Relaxed structures from a DFT study of aniline adsorbed on bare tetragonal SrTiO3(001), TiO2-ended

They can include metastable forms and reference structures, such as a clean host or a free molecule. Learned potentials proposed many of the starting structures, and made any amorphous part.

A slab (C6H7NO64Sr16Ti24), relaxed in r2SCAN+rVV10 with the first 40 atoms held:
118
Lattice="11.0046 0 0 0 11.0046 0 0 0 29" pbc="T T F"
O 1.368 1.44 5.019
O 4.113 1.425 5.011
O 6.871 1.44 5.019
O 9.615 1.425 5.011
O 1.376 4.192 5.007
O 4.133 4.176 5
O 6.878 4.192 5.007
O 9.636 4.176 5
O 1.368 6.943 5.019
O 4.113 6.928 5.011
O 6.871 6.943 5.019
O 9.615 6.928 5.011
O 1.376 9.694 5.007
O 4.133 9.679 5
O 6.878 9.694 5.007
O 9.636 9.679 5
Ti 2.747 2.672 5.094
Ti 8.249 2.672 5.094
Ti 5.495 5.42 5.092
Ti 10.997 5.42 5.092
Ti 2.747 8.175 5.094
Ti 8.249 8.175 5.094
Ti 5.495 10.922 5.092
Ti 10.997 10.922 5.092
Sr -0.001 2.709 6.84
Sr 5.502 2.709 6.84
Sr 2.739 5.46 6.839
Sr 8.241 5.46 6.839
Sr -0.001 8.211 6.84
Sr 5.502 8.211 6.84
Sr 2.739 10.963 6.839
Sr 8.241 10.963 6.839
O 5.492 0.015 6.94
O 10.994 0.015 6.94
O 2.755 2.787 6.94
O 8.258 2.787 6.94
O 5.492 5.518 6.94
O 10.994 5.518 6.94
O 2.755 8.29 6.94
O 8.258 8.29 6.94
O 1.5 1.292 8.875
O 6.997 1.29 8.887
O 4.248 1.532 8.89
O 9.746 1.537 8.87
Ti 2.745 2.67 8.889
Ti 8.249 2.671 8.888
O 1.252 4.041 8.908
O 6.757 4.042 8.911
O 4.003 4.281 8.91
O 9.502 4.283 8.905
Ti 5.47 5.431 8.889
Ti 10.978 5.422 8.892
O 1.493 6.789 8.892
O 7 6.79 8.881
O 4.256 7.027 8.862
O 9.748 7.031 8.886
Ti 2.746 8.172 8.907
Ti 8.25 8.172 8.887
O 1.261 9.542 8.932
O 6.757 9.544 8.907
O 4.008 9.785 8.904
O 9.504 9.778 8.916
Ti 5.477 10.926 8.89
Ti 10.976 10.933 8.928
O 10.983 0.077 10.841
O 2.83 8.209 10.841
O 5.508 0.028 10.853
O 2.759 2.747 10.853
Sr 5.475 2.732 10.942
O 8.278 2.739 10.857
Sr 2.713 5.484 10.946
O 5.504 5.534 10.851
Sr 8.215 5.473 10.935
O 10.991 5.517 10.854
Sr 5.466 8.233 10.945
O 8.255 8.237 10.853
Sr 10.978 8.24 10.943
Sr 2.704 10.983 10.933
Sr 8.223 10.978 10.947
Sr 10.979 2.717 10.959
O 1.425 9.624 12.605
Ti 2.682 2.745 12.693
Ti 8.169 2.747 12.696
Ti 5.416 5.5 12.694
Ti 10.921 5.491 12.695
O 1.409 6.897 12.749
Ti 2.66 8.244 12.709
Ti 8.167 8.226 12.689
Ti 5.426 10.998 12.691
O 1.436 1.396 12.82
O 4.173 1.368 12.82
O 6.925 1.381 12.797
O 9.668 1.364 12.845
O 1.432 4.143 12.792
O 4.187 4.117 12.782
O 6.934 4.127 12.774
O 9.686 4.116 12.795
O 4.171 6.858 12.814
O 6.916 6.877 12.804
O 9.664 6.867 12.817
O 4.183 9.631 12.791
O 6.932 9.627 12.79
O 9.673 9.617 12.773
Ti 10.895 10.99 12.764
H 2.852 10.255 15.018
N 0.267 10.804 15.012
H 0.883 0.595 15.146
C 2.238 9.42 15.337
C 0.853 9.575 15.422
H 3.889 8.067 15.515
H 10.376 10.982 15.453
C 2.814 8.182 15.602
C 0.057 8.501 15.79
H 9.984 8.616 15.826
C 2.014 7.098 15.968
C 0.641 7.268 16.069
H 2.465 6.131 16.15
H 0.008 6.434 16.349

A slab (C6H7NO64Sr16Ti24), relaxed in r2SCAN+rVV10 with the first 40 atoms held:
118
Lattice="11.0046 0 0 0 11.0046 0 0 0 29" pbc="T T F"
O 1.368 1.44 5.019
O 4.113 1.425 5.011
O 6.871 1.44 5.019
O 9.615 1.425 5.011
O 1.376 4.192 5.007
O 4.133 4.176 5
O 6.878 4.192 5.007
O 9.636 4.176 5
O 1.368 6.943 5.019
O 4.113 6.928 5.011
O 6.871 6.943 5.019
O 9.615 6.928 5.011
O 1.376 9.694 5.007
O 4.133 9.679 5
O 6.878 9.694 5.007
O 9.636 9.679 5
Ti 2.747 2.672 5.094
Ti 8.249 2.672 5.094
Ti 5.495 5.42 5.092
Ti 10.997 5.42 5.092
Ti 2.747 8.175 5.094
Ti 8.249 8.175 5.094
Ti 5.495 10.922 5.092
Ti 10.997 10.922 5.092
Sr -0.001 2.709 6.84
Sr 5.502 2.709 6.84
Sr 2.739 5.46 6.839
Sr 8.241 5.46 6.839
Sr -0.001 8.211 6.84
Sr 5.502 8.211 6.84
Sr 2.739 10.963 6.839
Sr 8.241 10.963 6.839
O 5.492 0.015 6.94
O 10.994 0.015 6.94
O 2.755 2.787 6.94
O 8.258 2.787 6.94
O 5.492 5.518 6.94
O 10.994 5.518 6.94
O 2.755 8.29 6.94
O 8.258 8.29 6.94
O 1.49 1.28 8.856
O 7 1.287 8.88
O 4.251 1.522 8.887
O 9.75 1.531 8.896
Ti 2.74 2.667 8.926
Ti 8.243 2.671 8.89
O 1.254 4.046 8.905
O 6.764 4.039 8.893
O 4.015 4.276 8.94
O 9.509 4.282 8.917
Ti 5.483 5.427 8.908
Ti 10.977 5.428 8.888
O 1.493 6.793 8.875
O 7.004 6.797 8.853
O 4.241 7.032 8.899
O 9.751 7.035 8.892
Ti 2.741 8.174 8.892
Ti 8.244 8.177 8.888
O 1.251 9.542 8.895
O 6.758 9.545 8.898
O 4.005 9.781 8.919
O 9.509 9.787 8.923
Ti 5.471 10.93 8.889
Ti 10.986 10.934 8.888
O 2.72 2.694 10.843
O 5.587 5.569 10.837
O 0.035 0.038 10.857
O 5.521 0.025 10.854
Sr 5.462 2.727 10.936
O 8.254 2.746 10.853
Sr 10.982 2.736 10.947
O 0.01 5.543 10.852
Sr 2.715 5.47 10.94
Sr 8.211 5.481 10.946
Sr 5.472 8.232 10.942
O 8.246 8.247 10.851
Sr 10.974 8.243 10.934
O 2.729 8.262 10.853
Sr 8.219 10.983 10.942
Sr 2.719 10.997 10.961
O 4.184 4.126 12.596
Ti 8.177 2.741 12.692
Ti 5.412 5.495 12.704
Ti 10.918 5.514 12.688
O 4.156 6.855 12.744
Ti 2.668 8.246 12.694
Ti 8.167 8.241 12.694
Ti 5.432 10.993 12.694
Ti 10.921 10.993 12.695
O 4.185 1.352 12.821
O 6.925 1.386 12.82
O 9.675 1.37 12.796
Ti 2.643 2.748 12.768
O 1.42 4.139 12.779
O 6.936 4.127 12.795
O 9.687 4.129 12.783
O 1.412 6.889 12.818
O 6.923 6.899 12.812
O 9.666 6.879 12.802
O 1.432 9.64 12.802
O 4.187 9.61 12.783
O 6.938 9.64 12.795
O 9.688 9.628 12.764
O 1.416 1.387 12.852
N 3.014 2.957 15.016
H 5.601 3.494 15.014
H 3.622 2.157 15.163
C 4.992 4.333 15.333
C 3.606 4.184 15.421
H 2.113 2.791 15.451
H 6.649 5.679 15.503
C 5.575 5.569 15.593
H 1.738 5.154 15.826
C 2.817 5.264 15.788
C 4.78 6.657 15.958
C 3.407 6.494 16.062
H 5.234 7.624 16.135
H 2.778 7.332 16.341

A slab (C6H7NO64Sr16Ti24), relaxed in r2SCAN+rVV10 with the first 40 atoms held:
118
Lattice="11.0046 0 0 0 11.0046 0 0 0 29" pbc="T T F"
O 1.368 1.44 5.019
O 4.113 1.425 5.011
O 6.871 1.44 5.019
O 9.615 1.425 5.011
O 1.376 4.192 5.007
O 4.133 4.176 5
O 6.878 4.192 5.007
O 9.636 4.176 5
O 1.368 6.943 5.019
O 4.113 6.928 5.011
O 6.871 6.943 5.019
O 9.615 6.928 5.011
O 1.376 9.694 5.007
O 4.133 9.679 5
O 6.878 9.694 5.007
O 9.636 9.679 5
Ti 2.747 2.672 5.094
Ti 8.249 2.672 5.094
Ti 5.495 5.42 5.092
Ti 10.997 5.42 5.092
Ti 2.747 8.175 5.094
Ti 8.249 8.175 5.094
Ti 5.495 10.922 5.092
Ti 10.997 10.922 5.092
Sr -0.001 2.709 6.84
Sr 5.502 2.709 6.84
Sr 2.739 5.46 6.839
Sr 8.241 5.46 6.839
Sr -0.001 8.211 6.84
Sr 5.502 8.211 6.84
Sr 2.739 10.963 6.839
Sr 8.241 10.963 6.839
O 5.492 0.015 6.94
O 10.994 0.015 6.94
O 2.755 2.787 6.94
O 8.258 2.787 6.94
O 5.492 5.518 6.94
O 10.994 5.518 6.94
O 2.755 8.29 6.94
O 8.258 8.29 6.94
O 1.496 1.293 8.917
O 6.999 1.289 8.89
O 4.253 1.528 8.884
O 9.746 1.532 8.896
Ti 2.755 2.671 8.909
Ti 8.248 2.67 8.888
O 1.251 4.043 8.909
O 6.757 4.042 8.901
O 4.006 4.29 8.881
O 9.503 4.284 8.903
Ti 5.476 5.425 8.889
Ti 10.979 5.422 8.892
O 1.498 6.788 8.889
O 7 6.795 8.895
O 4.249 7.036 8.892
O 9.751 7.035 8.893
Ti 2.742 8.173 8.889
Ti 8.257 8.18 8.888
O 1.256 9.535 8.896
O 6.753 9.541 8.901
O 4.003 9.783 8.907
O 9.493 9.781 8.884
Ti 5.475 10.923 8.89
Ti 10.978 10.921 8.927
O 2.83 2.799 10.84
O 10.978 10.966 10.845
O 5.516 0.011 10.851
Sr 5.471 2.728 10.947
Sr 10.983 2.716 10.94
O 8.26 2.764 10.852
Sr 2.718 5.47 10.939
O 5.502 5.516 10.851
Sr 8.219 5.482 10.936
O 10.996 5.529 10.853
Sr 5.478 8.231 10.94
O 2.763 8.253 10.854
O 8.279 8.269 10.858
Sr 2.704 10.972 10.948
Sr 8.229 10.98 10.943
Sr 10.983 8.245 10.963
O 1.418 1.387 12.612
Ti 2.664 2.741 12.709
Ti 8.171 2.756 12.689
O 1.428 4.117 12.747
Ti 5.419 5.49 12.694
Ti 10.924 5.497 12.693
Ti 2.684 8.233 12.695
Ti 8.171 8.237 12.697
Ti 5.43 10.995 12.689
O 4.173 1.352 12.793
O 6.922 1.389 12.799
O 9.66 1.367 12.794
O 4.195 4.124 12.799
O 6.936 4.139 12.792
O 9.687 4.116 12.8
O 1.421 6.87 12.8
O 4.172 6.867 12.804
O 6.922 6.888 12.782
O 9.671 6.867 12.808
O 1.454 9.616 12.816
O 4.195 9.617 12.802
O 6.945 9.635 12.792
O 9.688 9.617 12.836
Ti 10.896 11 12.77
N 0.251 0.153 15.024
H 2.853 0.591 14.968
H 0.821 10.33 15.163
C 2.285 1.446 15.319
C 0.899 1.349 15.439
H 3.995 2.73 15.448
H 10.347 0.025 15.456
C 2.92 2.659 15.568
C 0.158 2.454 15.834
H 10.083 2.385 15.896
C 2.175 3.774 15.957
C 0.8 3.66 16.098
H 2.668 4.723 16.124
H 0.211 4.52 16.396

A slab (C6H7NO64Sr16Ti24), relaxed in r2SCAN+rVV10 with the first 40 atoms held:
118
Lattice="11.0046 0 0 0 11.0046 0 0 0 29" pbc="T T F"
O 1.368 1.44 5.019
O 4.113 1.425 5.011
O 6.871 1.44 5.019
O 9.615 1.425 5.011
O 1.376 4.192 5.007
O 4.133 4.176 5
O 6.878 4.192 5.007
O 9.636 4.176 5
O 1.368 6.943 5.019
O 4.113 6.928 5.011
O 6.871 6.943 5.019
O 9.615 6.928 5.011
O 1.376 9.694 5.007
O 4.133 9.679 5
O 6.878 9.694 5.007
O 9.636 9.679 5
Ti 2.747 2.672 5.094
Ti 8.249 2.672 5.094
Ti 5.495 5.42 5.092
Ti 10.997 5.42 5.092
Ti 2.747 8.175 5.094
Ti 8.249 8.175 5.094
Ti 5.495 10.922 5.092
Ti 10.997 10.922 5.092
Sr -0.001 2.709 6.84
Sr 5.502 2.709 6.84
Sr 2.739 5.46 6.839
Sr 8.241 5.46 6.839
Sr -0.001 8.211 6.84
Sr 5.502 8.211 6.84
Sr 2.739 10.963 6.839
Sr 8.241 10.963 6.839
O 5.492 0.015 6.94
O 10.994 0.015 6.94
O 2.755 2.787 6.94
O 8.258 2.787 6.94
O 5.492 5.518 6.94
O 10.994 5.518 6.94
O 2.755 8.29 6.94
O 8.258 8.29 6.94
O 1.495 1.291 8.877
O 7 1.294 8.877
O 4.244 1.535 8.869
O 9.749 1.527 8.887
Ti 2.741 2.673 8.888
Ti 8.246 2.671 8.888
O 1.26 4.044 8.911
O 6.757 4.042 8.909
O 4.005 4.281 8.914
O 9.51 4.277 8.908
Ti 5.476 5.426 8.891
Ti 10.969 5.436 8.889
O 1.498 6.793 8.885
O 6.994 6.786 8.873
O 4.244 7.029 8.887
O 9.758 7.023 8.862
Ti 2.747 8.175 8.888
Ti 8.239 8.172 8.906
O 1.259 9.545 8.907
O 6.768 9.543 8.934
O 4.004 9.776 8.912
O 9.516 9.778 8.921
Ti 5.468 10.938 8.928
Ti 10.979 10.928 8.893
O 5.472 0.069 10.841
O 8.269 2.753 10.847
O 8.303 8.174 10.842
O 0.027 0.045 10.85
O 2.768 2.73 10.857
Sr 10.977 2.735 10.94
O 0.001 5.535 10.851
Sr 2.712 5.476 10.937
O 5.503 5.537 10.855
Sr 8.215 5.484 10.947
O 2.76 8.245 10.858
Sr 5.473 8.246 10.948
Sr 10.966 8.232 10.938
Sr 8.202 10.981 10.932
Sr 5.473 2.72 10.952
Sr 2.721 10.979 10.953
O 6.919 9.612 12.607
Ti 2.662 2.745 12.697
Ti 8.183 2.744 12.685
Ti 5.42 5.493 12.692
Ti 10.919 5.502 12.695
Ti 2.664 8.233 12.695
Ti 8.167 8.245 12.709
O 9.67 9.631 12.723
Ti 10.918 10.997 12.689
Ti 5.402 0 12.767
O 1.423 1.379 12.808
O 4.168 1.37 12.847
O 6.936 1.391 12.789
O 9.676 1.37 12.812
O 1.43 4.126 12.775
O 4.181 4.12 12.78
O 6.931 4.132 12.789
O 9.686 4.119 12.781
O 1.421 6.875 12.801
O 4.171 6.873 12.831
O 6.919 6.88 12.803
O 9.681 6.862 12.819
O 1.42 9.623 12.797
O 4.172 9.622 12.799
N 5.766 10.887 15.025
H 6.131 8.272 15.064
H 5.748 0.854 15.316
C 7.015 8.829 15.358
C 6.963 10.223 15.417
H 4.931 10.416 15.356
H 8.253 7.089 15.53
C 8.217 8.171 15.598
C 8.102 10.945 15.737
H 8.066 1.024 15.757
C 9.366 8.897 15.912
C 9.299 10.28 15.989
H 10.306 8.383 16.069
H 10.185 10.857 16.23

A slab (C6H7NO64Sr16Ti24), relaxed in r2SCAN+rVV10 with the first 40 atoms held:
118
Lattice="11.0046 0 0 0 11.0046 0 0 0 29" pbc="T T F"
O 1.368 1.44 5.019
O 4.113 1.425 5.011
O 6.871 1.44 5.019
O 9.615 1.425 5.011
O 1.376 4.192 5.007
O 4.133 4.176 5
O 6.878 4.192 5.007
O 9.636 4.176 5
O 1.368 6.943 5.019
O 4.113 6.928 5.011
O 6.871 6.943 5.019
O 9.615 6.928 5.011
O 1.376 9.694 5.007
O 4.133 9.679 5
O 6.878 9.694 5.007
O 9.636 9.679 5
Ti 2.747 2.672 5.094
Ti 8.249 2.672 5.094
Ti 5.495 5.42 5.092
Ti 10.997 5.42 5.092
Ti 2.747 8.175 5.094
Ti 8.249 8.175 5.094
Ti 5.495 10.922 5.092
Ti 10.997 10.922 5.092
Sr -0.001 2.709 6.84
Sr 5.502 2.709 6.84
Sr 2.739 5.46 6.839
Sr 8.241 5.46 6.839
Sr -0.001 8.211 6.84
Sr 5.502 8.211 6.84
Sr 2.739 10.963 6.839
Sr 8.241 10.963 6.839
O 5.492 0.015 6.94
O 10.994 0.015 6.94
O 2.755 2.787 6.94
O 8.258 2.787 6.94
O 5.492 5.518 6.94
O 10.994 5.518 6.94
O 2.755 8.29 6.94
O 8.258 8.29 6.94
O 1.502 1.293 8.86
O 6.995 1.29 8.888
O 4.252 1.53 8.89
O 9.745 1.532 8.883
Ti 2.746 2.67 8.889
Ti 8.247 2.67 8.891
O 1.256 4.043 8.909
O 6.756 4.042 8.902
O 4.005 4.281 8.913
O 9.506 4.28 8.907
Ti 5.475 5.43 8.89
Ti 10.977 5.423 8.893
O 1.495 6.792 8.884
O 6.996 6.789 8.868
O 4.251 7.029 8.873
O 9.746 7.03 8.887
Ti 2.744 8.175 8.889
Ti 8.246 8.172 8.895
O 1.264 9.542 8.915
O 6.758 9.547 8.902
O 4.008 9.783 8.906
O 9.512 9.776 8.936
Ti 5.475 10.927 8.892
Ti 10.982 10.935 8.928
O 0.04 0.081 10.844
O 8.258 2.754 10.85
O 2.804 8.225 10.842
O 5.502 0.014 10.863
O 2.76 2.733 10.85
Sr 5.476 2.731 10.945
Sr 2.715 5.481 10.938
O 5.515 5.54 10.85
Sr 8.216 5.479 10.938
O 11.003 5.531 10.851
Sr 5.474 8.236 10.947
O 8.224 8.22 10.851
Sr 10.976 8.243 10.935
Sr 2.705 10.988 10.946
Sr 10.979 2.721 10.959
Sr 8.224 10.98 10.95
Ti 2.681 2.759 12.693
Ti 8.17 2.752 12.692
Ti 5.42 5.502 12.695
Ti 10.923 5.502 12.693
Ti 2.667 8.24 12.68
Ti 8.168 8.228 12.701
O 1.429 9.615 12.68
O 9.683 9.625 12.666
Ti 5.429 10.998 12.704
O 1.455 1.385 12.836
O 4.176 1.36 12.831
O 6.927 1.381 12.797
O 9.668 1.366 12.779
O 1.429 4.132 12.768
O 4.186 4.117 12.762
O 6.931 4.129 12.773
O 9.685 4.121 12.781
O 1.419 6.88 12.782
O 4.171 6.861 12.804
O 6.918 6.878 12.808
O 9.669 6.873 12.801
O 4.181 9.621 12.827
O 6.94 9.629 12.802
Ti 10.898 10.988 12.755
H 2.498 0.492 14.579
H 0.161 1.129 15.082
C 0.051 0.075 15.321
H 3.199 10.163 15.276
H 8.914 0.156 15.366
N 2.454 10.841 15.354
C 1.207 10.3 15.546
C 9.784 10.543 15.555
C 1.038 8.979 15.989
C 9.634 9.236 15.986
H 1.914 8.362 16.166
C 10.777 8.463 16.2
H 8.648 8.823 16.166
H 10.675 7.436 16.531
